The (001) surface plane of calcium palladium arsenide (CaPdAs2) (Cmcm, orthorhombic) (4.6 Å film) was studied in PET-OMat-S (machine-learned potential), where its γ_surf equals 0.44 J/m2.